DFT results

PET-OMAD-S (machine-learned potential) predicts that zinc-blende SiGe has an ω_max(Γ) of the simulation cell of 402.6 1/cm and an enthalpy of mixing ΔH_mix with respect to pure Fd-3m germanium and Fd-3m silicon of 11.48 meV/atom.

PET-OMAD-S+D3(BJ) (machine-learned potential) gives Cs4LiAgV2O8 [Cm, No. 8] an ω_max(Γ) of the simulation cell of 851.6 1/cm and a mixing enthalpy with respect to Cmc21 Cs2LiVO4 and Cmc21 Cs2AgVO4 of 4.117 meV/atom.